Calculated properties

Task: estimate the r²SCAN+D3(BJ) result for S substituting for Se (next to 3 Hf) in HfTaSe4 (space group P-3m1) (1 in 16).
Answer: electronic density of states near the Fermi level (within about 0.4 eV) 0.324 states/eV per atom

Q: What does PBE+D3(BJ) give for a sheet of BiSb5Te9 (space group Cm) (2 layers)?
A: The cleavage energy E_cl is 0.5 J m⁻².